Computed values

| formula | space group | case | functional | remark | result |
|---|---|---|---|---|---|
| Bi6O8S | R-3, No. 148 | - | DFT (r2SCAN) | - | electron Fröhlich coupling constant 1.68; electron-polaron binding energy Eb 77 meV; electron-polaron mass m_pol 0.70 mₑ; Fröhlich electron-phonon coupling parameter for holes 3.32; polaronic binding energy of a hole 154 meV; effective mass of the hole polaron 4.2 mₑ |
| Mg2ScSbO6 | R3 | holes | HSE06 + spin-orbit coupling | - | maximum S²σ/τ at 300 K 25 ×10¹⁰ W/(m K² s); maximum S²σ/τ at 600 K 32 ×10¹⁰ W/(m K² s); maximum S²σ/τ at 900 K 31 ×10¹⁰ W/(m K² s) |
| Ba2As | I4/mmm, No. 139 | - | r2SCAN+rVV10 | - | Ba–As nearest-neighbor distance 3.29 Å |
| Tutton salt Rb2Mn(SO4)2·6H2O | - | - | r2SCAN+U | - | √⟨u_a²⟩ of Rb at 298 K 0.171 Å; u_rms(Rb) along b at 298 K 0.169 Å; rms displacement of Rb along c at 298 K 0.170 Å; √⟨u_a²⟩ of Mn at 298 K 0.141 Å; u_rms(Mn) along b at 298 K 0.136 Å; rms displacement of Mn along c at 298 K 0.133 Å |
| Sr6N2Te3 | I4/mmm, No. 139 | - | r2SCAN+rVV10 | - | V/N 30 A^3/atom |
| BaVO2(AsO4) | P21/c | electrons | r2SCAN + spin-orbit coupling | The electrons are so heavy that they may hop rather than move in bands, which the calculation assumes | S (900 K, doping 1e+18 cm⁻³) -785 μV/K; S (900 K, doping 1e+19 cm⁻³) -586 μV/K; S (900 K, doping 1e+20 cm⁻³) -387 μV/K; S (900 K, doping 1e+21 cm⁻³) -183 μV/K |
| LaHfNbO6 | P-31c, No. 163 | - | DFT (r2SCAN) | without LO-TO splitting | maximum zone-center phonon frequency (no LO-TO splitting) 719 cm^-1 |
| Na2Si2S5 | Cmcm, No. 63 | - | DFT (r2SCAN) | - | ωLO,max 619 cm^-1 |
| Pb2ZrTiO6 | P4mm, No. 99 | - | DFT (r2SCAN) | - | V/N 14 A^3/atom |
| BaGaPO | P3m1 | at 600 K | DFT (r2SCAN) | - | intragranular κ_lat along the a axis (grain size 100 nm) 2.2 W m⁻¹ K⁻¹; κL along b in a single 100 nm grain 2.2 W m⁻¹ K⁻¹; intragranular κ_lat along the c axis (grain size 100 nm) 1.2 W m⁻¹ K⁻¹ |
| BaMg2Sb2 | P-3m1, No. 164 | calculated at 300 K | r2SCAN+rVV10 | - | lattice contribution to the thermal conductivity parallel to a 7.7 W m⁻¹ K⁻¹; lattice thermal conductivity along the b axis 7.7 W m⁻¹ K⁻¹; LTC along the c-axis 7.0 W m⁻¹ K⁻¹ |
| In6Se3S2 | R-3m, No. 166 | - | r2SCAN+rVV10 | - | In root mean square displacement (1D RMSD) at 0 K 0.047 Å; Se root mean square displacement (1D RMSD) at 0 K 0.046 Å; S root mean square displacement (1D RMSD) at 0 K 0.060 Å |
| Sc4S3 | Cmmm | - | DFT (r2SCAN) | - | resistivity ρa at T = 300 K 70 μΩ cm; ρb(300 K) 45 μΩ cm; ρc(300 K) 38 μΩ cm |
| W2CoB2 | Immm, No. 71 | - | DFT (r2SCAN) | - | Drude plasma energy 4.5 eV; rms electron speed at EF 0.39 ×10⁶ m/s; density of states at the Fermi level for both spins 0.50 per eV per atom; electron–phonon mass-enhancement parameter λ 0.34; transport EPC parameter 0.38; λtr-weighted median phonon energy 23 meV |
| YTiO3F | C2/m | at 600 K | DFT (r2SCAN) | - | median mean free path of heat carriers 8.6 nm; median speed of heat-carrying phonons 2.8 km s⁻¹; median phonon scattering time for heat-carrying modes 2.4 ps |
| ZnCN2 | R-3m, No. 166 | - | DFT (r2SCAN) | - | static dielectric constant ε0 16 |